First-principles data

Calculations on H2NbBiO6 in R-3 with PBEsol yield a density of 6.992 g/cm³, a mean distance to the nearest neighbour of 1.557 Å, a lattice constant a of 4.736 Å, a lattice constant c of 14.67 Å and a mean distance from the H site to its 3 nearest neighbours of 1.431 Å. Calculations on TaMo in Pm-3m (+1% biaxial strain in the (111) plane) with SevenNet-l3i5 (machine-learned potential) yield an energy relative to the unstrained cell of 2.592 meV/atom and a mean in-plane stress, positive in tension of 2.435 GPa. With r2SCAN, we obtain for PbSnO2 in R3m (-1.5% biaxial strain in the (0001) plane) a volume of 18.0 Å³/atom. With LAK, we obtain for hexagonal TaWN$_{2}$ in P-6 a theoretical band gap of 0.00 eV. With PBE+D3(BJ), we obtain for W4S3Se5 in P3m1 a hole mass (harmonic mean over directions) of 0.939 m_e. Calculations on rhombohedral BiSb$_{3}$SeTe$_{5}$ in R3m (-2% biaxial strain parallel to (0001)) with PBE+D3(BJ) yield a lattice constant a of 4.173 Å, a lattice constant c of 60.63 Å, a density of 7.036 g/cm³, a mean distance to the nearest neighbour of 3.007 Å, a shortest distance from Te to its first shell of neighbours of 2.980 Å and a longest distance from Te to its first shell of neighbours of 3.214 Å. With PBE, we obtain for CaFe4B4 in P42/n a volume of 10.3 Å³/atom. With PBE, we obtain for tetragonal GeBiSbS$_{4}$ in I-4m2 an energy of formation of -0.18 eV/atom. Calculations on Hf2SiGe in Pmmm with r2SCAN (remark: doubtful) yield a mean Fermi velocity of 4.999 10⁵ m/s. Calculations on SnPb4Ge5 in Imm2 with vdW-DF-cx (remark: doubtful: it includes the strain energy of another functional's geometry) yield an energy of formation of 0.24 eV/atom. With r2SCAN, we obtain for tetragonal Li$_{2}$FeCoO$_{4}$ in I-4m2 a theoretical band gap of 0.00 eV. With PBE, we obtain for monoclinic MgGeSi$_{2}$O$_{7}$ in C2 a mean distance from the Ge site to its 6 nearest neighbours of 1.924 Å. Calculations on orthorhombic FeNiB$_{2}$ in Amm2 (+1.2% biaxial strain parallel to (001)) with PBE yield a volume of 8.1 Å³/atom. With PBEsol, we obtain for ScTaSbP in P-6m2 (P-6m2 order with 35% unlike pairs) a volume of 19.3 Å³/atom. With PET-OMat-S (machine-learned potential), we obtain for trigonal Sn$_{2}$GeSeTe$_{2}$ in P-3m1 a volume of 29.1 Å³/atom. Calculations on tetragonal BaSrTi$_{2}$O$_{6}$ in P4/mmm with r2SCAN yield a mean electron mass of 0.62 m_e. Calculations on orthorhombic TiNbSi$_{4}$ in F222 with MACE-MPA-0 (machine-learned potential) yield a bulk modulus of 183 GPa. With HSE06, we obtain for rhombohedral BaSc$_{2}$TiO$_{6}$ in R32 a theoretical band gap of 3.31 eV. Calculations on orthorhombic IrMoO$_{4}$ in Cmmm with PBE (remark: not the ground state) yield a lattice constant a of 6.478 Å, a lattice constant b of 6.545 Å, a lattice constant c of 3.164 Å, a density of 8.717 g/cm³, a mean distance to the nearest neighbour of 1.990 Å and a shortest distance from O to its first shell of neighbours of 1.966 Å. Calculations on trigonal LaLuO$_{2}$S in P3m1 with PBE yield an energy of formation of -2.78 eV/atom. Calculations on BaCaHfZrO6 in I-4 (+1% biaxial strain in the (100) plane, other dimensions held) with PBE0@PBE yield a theoretical band gap of 6.33 eV. With r2SCAN, we obtain for trigonal Al$_{2}$AsSb in P3m1 a volume of 26.1 Å³/atom. Calculations on hexagonal MoWCo$_{4}$ in P-6m2 with EAM (force field) yield a shear modulus (Hill average) of 67.18 GPa, a Young's modulus (Hill average) of 180.7 GPa, an elastic constant C11 of 301.8 GPa, an elastic constant C12 of 147.3 GPa, an elastic constant C13 of 137.6 GPa and an elastic constant C33 of 303.1 GPa. With PBEsol, we obtain for HfZrO4 in P-4m2 (+1.5% biaxial strain in the (001) plane) a theoretical smallest direct gap of 4.035 eV.